Computed values

Calculations on a N substitutional on O paired with a Sr substitutional on Zr in monoclinic ZrO2 (space group #14) (charge +2, spin 1/2, on the O site with 3 Zr at a mean 2.09 Å, about C1 symmetry, nucleus: Zr with 7 O at 2.01 to 2.35 Å, 3.15 Å from the atom with the most spin) with HSE06 yield a ⁹¹Zr quadrupole coupling constant C_Q of -38.5 MHz, a quadrupole asymmetry parameter of 0.49, a Voronoi atomic spin population ρ of 0.009 electrons, a PAW-sphere s spin population of the atom of 0.002 electrons, a PAW-sphere p spin population of the atom of 0.001 electrons and a N_d↑ − N_d↓ in the atom's PAW sphere of 0.005 electrons.
Calculations on a Sr substitutional on Hf paired with a Sr substitutional on Hf in ZrHfO4 (space group #7) (polar orthorhombic phase, Hf and Zr in alternate (001) planes, charge -1, spin 1/2, about C1 symmetry, nucleus: Zr with 7 O at 2.03 to 2.38 Å, 2.11 Å from the atom with the most spin) with PBEsol on HSE06 geometries (remark: this charge is never the stable one; the sign means little, as η is near 1) yield a ⁹¹Zr quadrupole coupling constant C_Q of -20.4 MHz.